Calculated properties

[DFT (r2SCAN)] Ta5Si3N in P63/mcm, no. 193: shear modulus of elasticity = 134 GPa, elastic modulus = 339 GPa
[r2SCAN+U] CoSm2BaO5 in Immm, no. 71: shear modulus of elasticity = 64 GPa, elastic modulus = 165 GPa
[r2SCAN+U] NbCrBa2O6 in P63/mmc, no. 194: shear modulus of elasticity = 91 GPa, elastic modulus = 228 GPa
[DFT (r2SCAN)] BaSrO2 in R-3m: shear modulus of elasticity = 46 GPa, elastic modulus = 117 GPa
[DFT (r2SCAN)] Al2Zn3S6 in R3, no. 146: shear modulus of elasticity = 30 GPa, elastic modulus = 76 GPa
[DFT (r2SCAN)] MoSc2 in Cmcm, no. 63: shear modulus of elasticity = 21 GPa, elastic modulus = 57 GPa
[DFT (r2SCAN)] TaTmB4 in P6/mmm, no. 191: shear modulus of elasticity = 237 GPa, elastic modulus = 537 GPa
[DFT (r2SCAN)] Nb2Te4O13 in P-1, no. 2: shear modulus of elasticity = 36 GPa, elastic modulus = 84 GPa
[DFT (r2SCAN)] Sc5Te3 in P63/mcm, no. 193: shear modulus of elasticity = 31 GPa, elastic modulus = 81 GPa
[DFT (PBEsol)] Pb3NiHo5 in P63/mcm, no. 193: shear modulus of elasticity = 37 GPa, elastic modulus = 94 GPa
[r2SCAN+rVV10] GaYTe2 in R-3m, no. 166: shear modulus of elasticity = 26 GPa, elastic modulus = 63 GPa
[DFT (r2SCAN)] ZrSc3N3 in C2/m, no. 12: shear modulus of elasticity = 116 GPa, elastic modulus = 284 GPa
[r2SCAN+U] Cu2Ca3O5 in Immm, no. 71: shear modulus of elasticity = 71 GPa, elastic modulus = 180 GPa
[DFT (PBEsol)] La2BiO2 in I4/mmm: shear modulus of elasticity = 33 GPa, elastic modulus = 85 GPa
[r2SCAN+rVV10] AlCdAgTe3 in I-42d, no. 122: shear modulus of elasticity = 16 GPa, elastic modulus = 42 GPa
[r2SCAN+rVV10] InZn2PN4 in I-4, no. 82: shear modulus of elasticity = 87 GPa, elastic modulus = 225 GPa